Calculated properties

NaLi2PS4 (space group I-42m)
functional: r2SCAN + SOC
valence spin splitting: 11 meV
valence spin splitting coefficient α: 0.13 eV Å
conduction spin splitting: 0.00 meV